Simulation summary

crystal, system, theory, outward normal displacement Δz of GeH at 156.62 fs [Å], outward normal displacement Δz of GeH at 196.4 fs [Å]
"H-covered Si₀.₅Ge₀.₅(100)(2×1) (two H per dimer, one on each atom)", "recoil ejection of GeH from the surface, kick 25° from the outward normal at a random open azimuth to the group GeH as a whole, which has 2 Ge-Ge and 1 Ge-Si bonds to the surface and whose Ge lies 1.45 Å below the highest atom, 1.22 nm² cell at 0 K, one trajectory after a recoil of 8.49 eV", r2SCAN molecular dynamics, 3.51, 4.00